Simulation summary

Formula & Space group & System & Method & Remark & Formation energy [eV] \\
\hline
SnPtS4 & P2/m & neutral S-on-Pt antisite, under -2.25% of biaxial strain in the (001) plane ({10-10} on the underlying hexagonal axes), 24-atom cell, from the pure elements & rev-vdW-DF2 & - & 2.10 \\
TaWS2Se2 & P3m1 & neutral Ta vacancy, 24-atom cell, from the pure elements & r²SCAN & doubtful: it includes the strain energy of another functional's geometry & 4.36 \\
ScGa$_{2}$AlN$_{4}$ & P3m1, No. 156 & neutral V$_\text{Al}$, pure-element reservoirs, 32-atom supercell & GGA-PBE & doubtful & 8.65 \\
CdI2-type PtSe$_{2}$ & - & neutral Pt$_\text{i}$, in-plane strain: -1.5% biaxial, plane: (0001), cell size: 27 atoms, μ_Pt at the Pt-rich limit & PBE+D3(BJ) & - & 2.30 \\
Cu3Zn & P-6m2 & neutral Cu vacancy (next to 9 Cu and 3 Zn), 36-atom cell, Zn-rich & PET-OMAD-S (machine-learned potential) & - & 1.09 \\
Sb$_{2}$SeTe$_{2}$ & - & neutral V$_\text{Sb}$ (next to 3 Se and 3 Te) in a sheet, pure-element reservoirs, 35-atom supercell & WC & doubtful: it includes the strain energy of another functional's geometry & 1.82 \\
ZrTiGe$_{2}$Si$_{2}$ & F222, No. 22 & neutral Ge$_\text{Ti}$, pure-element reservoirs, 36-atom supercell & GGA-PBE & - & 3.63 \\
C15 Laves phase BaPd$_{2}$ & - & neutral V$_\text{Pd}$, 24-atom supercell, Pd-rich conditions & GGA-PBE & doubtful: it includes the strain energy of another functional's geometry & 1.50 \\
Ga$_{4}$Al$_{2}$As$_{5}$Sb & P3m1, No. 156 & neutral V$_\text{As}$ (site 1 of 5), pure-element reservoirs, 36-atom supercell & PET-OMat-S (machine-learned potential) & - & 2.97 \\
LaYHf$_{2}$O$_{7}$ & Imma, No. 74 & neutral Hf$_\text{La}$, pure-element reservoirs, 44-atom supercell & r²SCAN & doubtful: it includes the strain energy of another functional's geometry & 3.05 \\
ordered Zr$_{0.5}$Ti$_{0.5}$O$_{2}$ & I$\bar{4}$m2, No. 119 & neutral V$_\text{Zr}$, referenced to the elemental phases, 30 atoms per supercell, biaxial ε$_{∥}$ = -1% in (001) & revTPSS & doubtful: it includes the strain energy of another functional's geometry & 16.08 \\
ordered Zr$_{0.25}$Ti$_{0.75}$N & Cmmm, No. 65 & neutral V$_\text{N}$ (next to 4 Ti and 2 Zr), pure-element reservoirs, 32-atom supercell & GGA-PBE & - & 2.65 \\
ordered W$_{0.25}$Mo$_{0.75}$Te$_{2}$ & Imm2, No. 44 & neutral V$_\text{Te}$ (site 4 of 4), pure-element reservoirs, 24-atom supercell & r²SCAN & doubtful: it includes the strain energy of another functional's geometry & 3.11 \\
ordered Ta$_{0.5}$Nb$_{0.5}$C & Pmm2, No. 25 & neutral V$_\text{Nb}$, pure-element reservoirs, 32-atom supercell & SevenNet-0 (machine-learned potential) & - & 3.33 \\
layered Li$_{2}$MnO$_{3}$ & - & neutral V$_\text{Li}$ (site 1 of 3), pure-element reservoirs, 36-atom supercell & r²SCAN & doubtful: it includes the strain energy of another functional's geometry & 4.99 \\
Bi2Sb4Te9 & - & neutral Te vacancy (site 8 of 9) in a sheet, 30-atom cell, from the pure elements & GGA-PBEsol & - & 1.27 \\